Calculated properties

[PET-MAD-S 1.6 (machine-learned potential)] HfTa2AlC4 [P1], P1 order with 50% unlike pairs: total-energy difference E − E(ordered C2/m) = -10.84 meV/atom
[SevenNet-0 (machine-learned potential)] Co6IrGe4 [P3m1]: enthalpy of formation = -0.12 eV/atom
[DFT-PBEsol] beta-silver gallate, +1% equibiaxial strain in (100), other strain components zero (remark: doubtful: the gap is so narrow that the bands may be inverted): CBM effective mass = 0.19 m_0
[DFT (r2SCAN)] Bi3InAu2 [P4/mmm] (remark: doubtful): DOS within ~0.2 eV of E_F = 0.435 states/eV per atom